formula & space group & system & theory & remark & result \\
\hline
MgLaAgSiGe & C222_1, no. 20 & - & PBEsol & - & near-Fermi-level density of states (DOS, window half-width ≈ 0.4 eV) 0.424 states/eV per atom; Voigt–Reuss–Hill shear modulus 38.95 GPa; Hill-averaged Young's modulus 100.5 GPa; maximum zone-centre vibrational frequency of the computational cell 349.7 cm-1; formation energy referenced to the I-4m2 phases of MgLaAgSi2 and MgLaAgGe2 2.392 meV/atom; νH 0.290 \\
AgScZr2 & Pmm2, no. 25 & cell parameters taken from MgScZr2 & SCAN & - & near-Fermi-level density of states (DOS, window half-width ≈ 0.2 eV) 1.303 states/eV per atom; mean Fermi velocity ⟨vF⟩ 2.178 10⁵ m/s \\
BaAgGa3 & I4mm & - & PET-OMAD-S (machine-learned potential) & without LO-TO splitting & highest phonon wavenumber at q = 0 (without LO–TO splitting) 172 cm-1 \\
Ti2WNi & Fm-3m & +1% uniaxial strain along [001] & HSEsol+SOC & - & near-Fermi-level density of states (DOS, window half-width ≈ 0.2 eV) 0.306 states/eV per atom; mean Fermi velocity ⟨vF⟩ 3.526 10⁵ m/s; strain energy per atom 1.092 meV/atom; σ (uniaxial, tension positive) 2.543 GPa \\
Nb3WS8 & R-3m, no. 166 & - & PBEsol+DMFT & - & largest long-lived d-shell local moment in the paramagnetic state 0.173 Bohr magnetons; largest instantaneous d-electron local moment 1.680 Bohr magnetons; quasiparticle mass enhancement 1/Z 1.078 \\
Ba4PbTeSe4 & I4/m, no. 87 & - & PET-OMAD-S (machine-learned potential) & - & second-order elastic constant C44 12.16 GPa; νH 0.280; aggregate compressional wave velocity VP 3.365 km/s; S-wave velocity of the polycrystalline material 1.861 km/s; elastic-constant Debye temperature TD 188.3 K \\
Mg4Ga2AsPN8 & Pm, no. 6 & - & PBEsol & - & Voigt–Reuss–Hill shear modulus 78.91 GPa; Hill-averaged Young's modulus 202.6 GPa; maximum zone-centre vibrational frequency of the computational cell 893.1 cm-1; formation energy referenced to the Pmn21 phases of Mg2GaPN4 and Mg2GaAsN4 4.368 meV/atom; νH 0.284; aggregate compressional wave velocity VP 7.948 km/s \\
Sc4Bi3Te & Cmmm, no. 65 & - & HSE06 & - & enthalpy of formation -0.98 eV per atom \\
MgYNiCu & F-43m, no. 216 & - & MACE-MPA-0 (machine-learned potential) & - & aggregate compressional wave velocity VP 3.993 km/s; S-wave velocity of the polycrystalline material 1.669 km/s; elastic-constant Debye temperature TD 214.4 K \\
ZrMgSi & P-6m2 & - & OFR2 & - & near-Fermi-level density of states (DOS, window half-width ≈ 0.2 eV) 0.342 states/eV per atom; mean Fermi velocity ⟨vF⟩ 4.111 10⁵ m/s \\
Ru3Ni2Al5 & P4/mmm & - & PBEsol & - & near-Fermi-level density of states (DOS, window half-width ≈ 0.2 eV) 0.566 states/eV per atom; Voigt–Reuss–Hill shear modulus 102.5 GPa; Hill-averaged Young's modulus 262.0 GPa; second-order elastic constant C11 287.2 GPa; second-order elastic constant C12 157.9 GPa; second-order elastic constant C13 138.5 GPa \\
ordered In0.75Ga0.25 & Pm-3m, no. 221 & - & PBEsol & - & ħω_p (directional average) 10.26 eV; orientationally averaged ρλ figure of merit 7.220 10⁻¹⁶ Ω m² \\
Nb3CN2 & Amm2, no. 38 & - & optB86b-vdW & - & volume 11.9 Å³/atom \\
AlBN2 & Cm, no. 8 & +1% equibiaxial strain in (010), other strain components zero & LDA & - & strain energy per atom 2.612 meV/atom; ⟨σ∥⟩ (tension positive) 4.880 GPa \\
Sc2Al3Ge & R-3m, no. 166 & - & HISS & - & incompressibility 99 GPa \\
Cs2OsO2F4 & C2/m, no. 12 & uniaxial strain ∥ [001]: -2.4% & r2SCAN & - & lowest optical phonon frequency at Γ (imaginary shown as negative) 59.36 cm-1; average electronic part of the relative permittivity 2.640; directionally averaged long-wavelength refractive index 1.625 \\